Relaxed structures from a DFT study of Ru at the coincidence interface of Mo(110) with Si-terminated 3C-SiC(111)

They can include metastable forms and reference structures, such as a clean host or a free molecule. Learned potentials proposed many of the starting structures, and made any amorphous part.

A slab (C40Mo70RuSi40, net moment 7.8 μB), relaxed in r2SCAN with the first 32 atoms held:
151
Lattice="-2.7286 7.7175 0 -10.9142 0 0 0 0 34.14" pbc="T T F"
Si -5.492 0.038 13.994
Si -0.035 0.038 13.994
Si -10.912 3.148 14.042
Si -5.455 3.148 14.042
Si -8.202 4.701 14.045
Si -2.745 4.701 14.045
Si -10.917 6.227 13.978
Si -5.46 6.227 13.978
Si -8.182 1.572 14.055
Si -2.725 1.572 14.055
C -7.278 0.025 14.513
C -1.821 0.025 14.513
C -10.006 4.699 14.537
C -4.549 4.699 14.537
C -12.711 6.24 14.628
C -7.254 6.24 14.628
C -7.26 3.145 14.731
C -1.803 3.145 14.731
C -10.028 1.592 14.758
C -4.571 1.592 14.758
Mo -12.339 5.031 16.548
Mo -6.882 5.031 16.548
Mo -11.343 2.441 16.65
Mo -8.581 2.448 16.601
Mo -5.886 2.441 16.65
Mo -3.124 2.448 16.601
Mo -13.046 7.61 16.584
Mo -10.358 7.602 16.65
Mo -7.589 7.61 16.584
Mo -4.901 7.602 16.65
Mo -9.587 5.02 16.657
Mo -4.13 5.02 16.657
Ru -7.315 6.221 4.978
Si -0.053 0.043 6.485
Si -8.241 1.594 6.485
Si -2.789 1.583 6.473
Si -10.966 3.133 6.484
Si -5.521 3.14 6.474
Si -8.203 4.737 6.528
Si -2.782 4.68 6.483
Si -10.958 6.222 6.473
Si -5.579 6.22 6.531
Si -8.202 7.71 6.527
C -7.305 0.05 7.067
C -1.871 0.034 7.07
C -10.053 1.589 7.09
C -4.603 1.587 7.069
C -7.33 3.146 7.076
C -1.868 3.129 7.08
C -10.034 4.679 7.069
C -4.6 4.687 7.069
C -12.77 6.22 7.082
C -7.321 6.223 7.282
Si -7.306 0.046 8.987
Si -1.858 0.044 8.989
Si -10.044 1.593 8.991
Si -4.589 1.591 8.988
Si -7.317 3.138 8.992
Si -1.86 3.131 8.983
Si -10.036 4.679 8.989
Si -4.587 4.681 8.988
Si -12.764 6.22 8.985
Si -7.309 6.222 9.089
C -9.119 0.053 9.593
C -3.659 0.066 9.628
C -6.401 1.591 9.606
C -0.945 1.588 9.606
C -9.127 3.137 9.612
C -3.673 3.137 9.603
C -11.85 4.67 9.592
C -6.389 4.662 9.631
C -9.13 6.221 9.634
C -3.66 6.22 9.601
Si -9.111 0.05 11.492
Si -3.649 0.059 11.51
Si -6.394 1.592 11.511
Si -0.937 1.593 11.509
Si -9.12 3.14 11.516
Si -3.663 3.14 11.513
Si -11.844 4.673 11.494
Si -6.381 4.667 11.514
Si -9.125 6.216 11.52
Si -3.658 6.217 11.502
C -10.913 0.053 12.105
C -5.457 0.053 12.112
C -8.212 1.604 12.138
C -2.752 1.61 12.145
C -10.936 3.124 12.133
C -5.476 3.118 12.141
C -8.185 4.673 12.133
C -2.728 4.674 12.124
C -10.941 6.218 12.085
C -5.475 6.22 12.083
Mo -9.496 1.16 18.832
Mo -6.761 1.178 18.795
Mo -4.041 1.159 18.834
Mo -1.302 1.177 18.792
Mo -10.442 3.725 18.786
Mo -7.706 3.746 18.82
Mo -4.986 3.726 18.782
Mo -2.249 3.745 18.821
Mo -11.346 6.299 18.824
Mo -8.592 6.313 18.837
Mo -5.893 6.299 18.826
Mo -3.131 6.312 18.839
Mo -8.604 2.45 21.035
Mo -11.334 2.451 21.037
Mo -5.872 2.45 21.037
Mo -3.147 2.45 21.014
Mo -12.229 5.015 21.045
Mo -6.782 5.022 21.029
Mo -13.149 7.593 21.026
Mo -7.702 7.6 21.042
Mo -9.512 5.035 21.052
Mo -4.053 5.028 21.051
Mo -10.423 7.584 21.06
Mo -4.968 7.592 21.059
Mo -1.327 1.166 23.25
Mo -6.786 1.148 23.275
Mo -9.514 1.165 23.275
Mo -4.065 1.155 23.276
Mo -7.693 3.735 23.273
Mo -4.963 3.732 23.254
Mo -2.228 3.745 23.274
Mo -10.419 3.751 23.279
Mo -11.331 6.318 23.285
Mo -8.604 6.298 23.287
Mo -5.882 6.311 23.254
Mo -3.139 6.305 23.256
Mo -8.602 2.449 25.471
Mo -5.891 2.444 25.494
Mo -3.145 2.449 25.511
Mo -11.316 2.456 25.494
Mo -12.246 5.034 25.541
Mo -9.524 5.027 25.523
Mo -6.797 5.028 25.504
Mo -4.064 5.026 25.478
Mo -13.139 7.589 25.503
Mo -10.412 7.59 25.523
Mo -7.691 7.583 25.54
Mo -4.957 7.59 25.479
Mo -1.292 1.12 27.63
Mo -9.601 1.226 27.611
Mo -4 1.183 27.568
Mo -6.817 1.295 27.571
Mo -10.392 3.603 27.568
Mo -7.603 3.672 27.613
Mo -2.292 3.716 27.568
Mo -5.001 3.777 27.63
Mo -5.764 6.288 27.633
Mo -3.257 6.33 27.633
